Simulation summary

With r²SCAN, we obtain for the (010) surface of CsLiCu2Br4 [I222] (12.5 Å film) a specific surface energy of 0.10 J/m2.